Computed values

| Compound | Symmetry | System | Functional | Mean distance to the closest neighbouring atom [Å] | Film thickness (nucleus to nucleus) [Å] | min. internuclear distance [Å] |
|---|---|---|---|---|---|---|
| Co4CuSe8 | F-43m | (001) surface, 4.9 Å film | r²SCAN | 2.269 | 3.060 | 2.234 |
| Ga₃Al₂Sb₅ | C2, #5 | (100)-oriented surface, 9.7 Å thick film | GGA-PBEsol | 2.689 | 8.426 | 2.646 |
| Fe₅Pt₄Pd | P4/mmm, #123 | (110)-oriented surface, 5.7 Å thick film | GGA-PBEsol | 2.611 | 3.779 | 2.563 |
| Ti₅Ni₇ | P3̄m1, #164 | (101̄0)-oriented surface, 4.1 Å thick film | r²SCAN | 2.398 | 2.831 | 2.287 |